According to DD-PBE0 on HSE06 geometries, a complex of a tin-for-hafnium substitution and a tin-for-hafnium substitution in m-HfO2 (charge -1, spin 1/2, about C1 symmetry, nucleus: O with 3 Hf at 2.12 to 2.20 Å and 1 Sn at 2.36 Å, 2.36 Å from the atom with the most spin) (remark: this charge is never the stable one) has an isotropic part of the ¹⁷O hyperfine tensor of -55.9 MHz, an A_dip(¹⁷O) (A∥ = A_iso + 2A_dip) of -8.81 MHz and a net unpaired spin inside the atomic Voronoi polyhedron of 0.070 electrons.